First-principles data

SnZnAgSc (Pmmm, #47) by r2SCAN meta-GGA → hyperbolic bandwidth 0.00 eV, ⟨ε2^inter⟩ (800–2500 nm) 25
In2Pt2Ba (I4/mmm, #139) by r2SCAN meta-GGA → hyperbolic bandwidth 0.00 eV, ⟨ε2^inter⟩ (800–2500 nm) 34
GaRh5Sc6 (Immm, #71) by r2SCAN meta-GGA → hyperbolic bandwidth 0.00 eV, ⟨ε2^inter⟩ (800–2500 nm) 45
Al2Ga9In3 (Immm, #71) by r2SCAN meta-GGA → hyperbolic bandwidth 0.00 eV, ⟨ε2^inter⟩ (800–2500 nm) 119
Ga2AgSr2 (Amm2, #38) by r2SCAN meta-GGA → hyperbolic bandwidth 0.00 eV, ⟨ε2^inter⟩ (800–2500 nm) 31
Mo14VTi (Cmmm, #65) by r2SCAN meta-GGA → hyperbolic bandwidth 0.00 eV, ⟨ε2^inter⟩ (800–2500 nm) 36
CuMg5 (P4/mmm, #123) by r2SCAN meta-GGA → hyperbolic bandwidth 0.00 eV, ⟨ε2^inter⟩ (800–2500 nm) 56
ZnBa2 (I4/mmm, #139) by r²SCAN+rVV10 → hyperbolic bandwidth 0.00 eV, ⟨ε2^inter⟩ (800–2500 nm) 23
In2PdSc (Cmcm, #63) by r2SCAN meta-GGA → hyperbolic bandwidth 0.00 eV, ⟨ε2^inter⟩ (800–2500 nm) 32
Pd5ScCa4 (P4/mmm, #123) by r2SCAN meta-GGA → hyperbolic bandwidth 0.00 eV, ⟨ε2^inter⟩ (800–2500 nm) 39
LaGa6 (P4/nbm) by r2SCAN meta-GGA → hyperbolic bandwidth 0.00 eV, ⟨ε2^inter⟩ (800–2500 nm) 46
Ga3Au2Mg8 (Cmmm, #65) by r2SCAN meta-GGA → hyperbolic bandwidth 0.00 eV, ⟨ε2^inter⟩ (800–2500 nm) 65